DFT results

According to r2SCAN+DMFT at 600 K with a fixed double counting, HfFe₆Al₆ (space group Immm) has a change in resistivity ρ on lowering the assumed scattering rate from Γ to Γ/10 of 8 %, a paramagnetic PF (DMFT, 600 K) of 0.0 μW/(cm K²) and an electronic contribution to the thermal conductivity of the paramagnetic phase at 600 K (DMFT) of 10.8 W/mK.

According to r2SCAN meta-GGA, Ag₃Al (space group R3) has an incompressibility of 107 GPa.

At the r2SCAN meta-GGA level, LaCrTeO₆ (space group P3̄1c) (remark: without scattering by spins) shows a lattice contribution to the thermal conductivity along a at 300 K (Boltzmann transport, r2SCAN functional) of 8.53 W/mK, a lattice thermal conductivity along the b axis at 300 K (BTE, r2SCAN) of 8.53 W/mK, a lattice thermal conductivity along [001] at 300 K obtained by solving the BTE with r2SCAN force constants of 6.16 W/mK, a Tr(κL)/3 of the isotopically pure material at 300 K (BTE, r2SCAN functional) of 7.79 W/mK and a phonon thermal conductivity κph in the direction where it is highest, from the Boltzmann equation with r2SCAN at 300 K of 8.53 W/mK.

At the r2SCAN, with independent particles level, CaAu6Si2 (space group R-3m) shows a k_film(193 nm) of 1.55 and a refractive index n of the film at 193 nm of 1.39.

According to phonons at Γ and the response to a field (r2SCAN+rVV10), CdBe₂Se₃ (space group Cmc2₁) (temperature: 900, bands: hse06, carriers: electrons, doping: 19) has a zero-frequency dielectric constant ε(0) given to AMSET of 8.9 and an effective POP energy of 34 meV.

According to Boltzmann equation in r2SCAN, with Zn's mass set to 24.3, Ba2ZnWO6 (space group Fm-3m) (temperature: 300, mass of: Zn, mass: 24.3) has a κl,avg (300 K, BTE, r2SCAN, mass of one element modified) of 5.04 W/mK, a largest eigenvalue of κ_lat (r2SCAN, phonon BTE, T = 300 K, one element's mass altered) of 5.04 W/mK, a lattice thermal conductivity along the least conductive direction at 300 K (BTE, r2SCAN, one element's atomic mass modified) of 5.04 W/mK, a κ_lat anisotropy ratio (max/min) at 300 K from the r2SCAN phonon BTE with mass substitution on a single element of 1.00, an isotopically pure average lattice thermal conductivity at 300 K (r2SCAN, BTE, one element's mass changed) of 5.06 W/mK and an average phonon linewidth-to-frequency ratio at 300 K from the r2SCAN Boltzmann transport equation with the mass of one element modified of 2.87 %.

At the Boltzmann equation in r2SCAN level, chalcopyrite magnesium silicon diphosphide shows a fractional contribution of intermode tunnelling to κph at T = 300 K from the phonon Boltzmann equation in r2SCAN of 0.85 %, a κL,max/κL,min at 300 K (r2SCAN, BTE) of 1.02, a minimum principal component of κph(300 K) from the BTE at the r²SCAN level of 26.11 W/mK, a ⟨Γ/ω⟩ (phonon BTE, r2SCAN, 300 K) of 0.58 %, a direction-averaged lattice contribution to the thermal conductivity at 300 K from Boltzmann transport theory at the r2SCAN level of 26.46 W/mK and an average lattice thermal conductivity at 300 K for a grain size of 20 nm (r2SCAN) of 5.7 W/mK.

According to r2SCAN meta-GGA, NdBiO3 (space group R3c) has a lattice contribution to the thermal conductivity along a at 300 K (Boltzmann transport, r2SCAN functional) of 3.34 W/mK, a lattice thermal conductivity along the b axis at 300 K (BTE, r2SCAN) of 3.34 W/mK, a lattice thermal conductivity along [001] at 300 K obtained by solving the BTE with r2SCAN force constants of 2.68 W/mK, a r2SCAN BTE mean free path Λ50 at 50% thermal conductivity accumulation at 300 K of 23.2 nm, a Tr(κL)/3 of the isotopically pure material at 300 K (BTE, r2SCAN functional) of 3.13 W/mK and a relative weight of four-phonon processes in the scattering of heat-conducting phonons at 300 K (r2SCAN Boltzmann transport) of 9.0 %.

According to r2SCAN meta-GGA, Ti₂Ag₅ (space group I4/mmm) has a net spin moment of 0.00 μ_B/atom.

According to Meep, on r2SCAN+rVV10, Rh (space group Fm-3m) has a wire-grid PER at 365 nm of 34.2 dB and a TM transmittance of the wire-grid polarizer at 365 nm of 80 %.

According to r2SCAN meta-GGA, the (110) surface of CuAlTeSe (space group Cc) has a specific surface energy of 0.42 J/m^2.

At the r2SCAN meta-GGA level, the Ge₇Si₂₅ (2̄12) surface (space group P1) (remark: may be polar) shows a specific surface energy of 1.55 J/m^2.

At the HSE06 hybrid DFT level, MgAl2Te4 (space group I-4) shows a computed Eg^dir of 2.99 eV.

At the r2SCAN+rVV10 level, Ba₂ZnSb₂ (space group Ibam) shows a modulus of elasticity in shear of 20 GPa and an elastic modulus (E) of 50 GPa.

At the r2SCAN meta-GGA level, the Cs₄HfO₄ (100) surface (space group P2₁/c) shows a specific surface energy of 0.17 J/m^2.

According to a fit to the RPA's screening (on r2SCAN's bands), MgHgTe₂ (space group I4̄2d) has an inverse screening length of 1.09 Å⁻¹.

According to BSE on r2SCAN, AgInSeS (space group I2₁2₁2₁) has a S K-edge linear dichroism of 0.09 Mb and a BSE core-exciton binding energy of the first S K-edge peak of -1.0 eV.

According to r2SCAN+rVV10, NdSBr (space group P2₁/c) has a calculated density of 5.06 g/cm3 and a decomposition energy ΔEd (compound minus competing phases) of -4 meV per atom. In experiments on NdSBr (P21/c), the density is 5.1 g/cm³ (monoclinic, X-ray density).

At the AMSET (on r2SCAN's bands) level, Na₄ZnTeO₆ (space group C2) shows an electron drift mobility in the photodiode of 40.4 cm²/(V s) and a μp in the photodiode of 0.5 cm²/(V s).

According to Boltzmann equation in r2SCAN+U, with Zn's mass set to 300, Zn₂Pd₃O₈ (space group C2/m) (temperature: 300, mass of: Zn, mass: 300.0) has an orientation-averaged phonon thermal conductivity at 300 K from the Boltzmann transport equation using r²SCAN+U and a modified mass for one element of 7.27 W/mK, a largest principal value of the r2SCAN+U BTE lattice thermal conductivity tensor at 300 K after mass substitution on one element of 10.40 W/mK, a r2SCAN+U BTE phonon thermal conductivity κph in the direction of poorest heat conduction at 300 K, with one element's atomic mass changed of 4.12 W/mK, a lattice thermal conductivity anisotropy ratio κ_max/κ_min at 300 K (BTE, r2SCAN+U, one element's mass changed) of 2.52, a mean lattice thermal conductivity κl at 300 K with all elements monoisotopic and one assigned a different mass (Boltzmann transport, r2SCAN with a Hubbard U) of 7.49 W/mK and a mean fractional linewidth ⟨Γ/ω⟩ at T = 300 K from the phonon BTE (r2SCAN+U, one element assigned a different mass) of 1.50 %.

At the Boltzmann equation in r2SCAN, with Te's mass set to 72.6 level, Al₂GeTe (space group I4̄2d) (temperature: 300, mass of: Te, mass: 72.6) shows a κl,avg (300 K, BTE, r2SCAN, mass of one element modified) of 24.02 W/mK, a largest eigenvalue of κ_lat (r2SCAN, phonon BTE, T = 300 K, one element's mass altered) of 24.65 W/mK, a lattice thermal conductivity along the least conductive direction at 300 K (BTE, r2SCAN, one element's atomic mass modified) of 22.75 W/mK, a κ_lat anisotropy ratio (max/min) at 300 K from the r2SCAN phonon BTE with mass substitution on a single element of 1.08, an isotopically pure average lattice thermal conductivity at 300 K (r2SCAN, BTE, one element's mass changed) of 25.32 W/mK and an average phonon linewidth-to-frequency ratio at 300 K from the r2SCAN Boltzmann transport equation with the mass of one element modified of 0.60 %.

According to r2SCAN meta-GGA, LiMnFeO4 (space group Imma) has a site magnetic moment (max.) of 3.89 Bohr magnetons, a magnetisation μ0M of 0.33 T and an energy of the lowest non-ferromagnetic order relative to the ferromagnetic state of -56 meV per magnetic atom.

According to HSE06, on the structure from r2SCANh, MgSiAsP (space group I212121) has an ion-clamped dielectric constant from the HSE06 hybrid functional of 7.95.

At the Boltzmann equation in the hybrid HSE06 level, TlSc₃N₂ (space group P6₃/mmc) (temperature: 300) (remark: without scattering by electrons; metallic, and in good metals electrons carry most of the heat; the lattice part leaves out scattering by electrons, so may be too high) shows an orientation-averaged phonon thermal conductivity at 300 K calculated with the HSE06 hybrid functional of 16.19 W/mK, a κL along the lowest-κ direction at 300 K (HSE06, BTE) of 8.86 W/mK and a κph anisotropy ratio (max/min, 300 K, HSE06-BTE) of 2.24.

According to r2SCAN meta-GGA, tetratin triphosphide (space group R3̄m) has a minimum over directions of the r2SCAN phonon-limited resistivity ρ at 300 K of 18.01 μΩ cm, a r2SCAN electrical resistivity anisotropy ratio (max/min) of 2.01, a ρph(77 K) from Ziman's formula with r2SCAN of 3.24 μΩ cm, a r2SCAN phonon-limited TCR at 300 K of 0.367 % per K, a r2SCAN Drude scattering time τ at 300 K of 10.0 fs and an intraband plasma energy at the r2SCAN level of 4.77 eV.

At the r2SCAN+rVV10 level, the defect chalcopyrite CdAl₂Te₄ (100) surface shows an ionization energy of 5.61 eV.

According to r2SCAN meta-GGA, FeIr (space group P6̄m2) has a formation enthalpy of -0.09 eV atom⁻¹.

At the r2SCAN meta-GGA level, Ho3GeSe2 (space group Immm) shows a formation enthalpy of -1.81 eV atom⁻¹.

At the HSE06 hybrid DFT level, LaPrS₃ (space group Pnma) (remark: 4f levels left out) shows a computed Eg^dir of 1.63 eV.

According to r2SCAN meta-GGA, Ba3GaO5 (space group Pnma) has a V/N of 17.7 Å3/atom.

According to the bands' velocities (r2SCAN, with PBEsol's spin-orbit correction), Ba₃Au₄Sn₄ (space group Immm) has a plasma frequency ωp (r²SCAN, with any spin-orbit correction) of 3.19 eV.

At the r2SCAN meta-GGA level, Mg7In5 (space group C2/m) shows a V/N of 23.0 Å3/atom.